Calculated properties

An O atom (in CH2O; bonded to C, and to Si of the surface) of reacted HCHO (turned into CH3O2 (with OH from the slab, on Si)) on (101) surface of α-cristobalite SiO2 with a single-silanol density of 4.9 nm⁻² (surface concentration Γ = 0.61 nm⁻²) was studied in HSE06 ΔSCF on r2SCAN+rVV10 geometries (remark: its lab check passed, but had no case like this; other products may be lower), where its core-level O 1s binding energy (from the vacuum level of the adsorbate-free surface, calibrated to one measured line) equals 538.09 eV and its core-level O 1s binding-energy shift (relative to the substrate's own line) equals 0.14 eV.

Within r2SCAN ΔSCF on r2SCAN+rVV10 geometries, a surface O atom (bonded to 2 Hf, and to Si of the adsorbate; 0.6 Å below the adsorbate-free surface's top heavy atom) beside the adsorbed product of the step O-H* + SiMe3(NMe2) → O-SiMe3* + HNMe2 on hydroxylated monoclinic HfO2(-111), with 2.3 terminal OH and 2.3 bridging OH per nm² (coverage 0.76 per nm²) (remark: its lab check passed, but had no case like this; the product may have lower forms) is found to have a core-level O 1s binding energy (from the vacuum level of the adsorbate-free surface, calibrated to one measured line) of 536.08 eV, a core-level O 1s binding-energy shift (relative to the substrate's own line) of 0.88 eV, an initial-state part of the O 1s shift (relative to the substrate's own line) of 0.25 eV and a final-state (screening) part of the O 1s shift (relative to the substrate's own line) of 0.63 eV.

Within HSE06 ΔSCF on r2SCAN+rVV10 geometries, a surface O atom (bonded to 3 Al; 3.0 Å below the adsorbate-free surface's top heavy atom) beside reacted SiMe3Cl (split into C3H9Si (on O) and Cl (with no bond to the surface)) on Al2O3 (amorphous, 7.2 surface OH per nm²) (surface concentration Γ = 0.90 nm⁻²) (remark: its lab check passed, but had no case like this; one small patch, and a learned potential made the glass; the surface is metastable, as it has a lower form; other products may be lower) is found to have a core-level O 1s binding energy (from the vacuum level of the adsorbate-free surface, calibrated to one measured line) of 535.65 eV and a core-level O 1s binding-energy shift (relative to the substrate's own line) of -0.35 eV.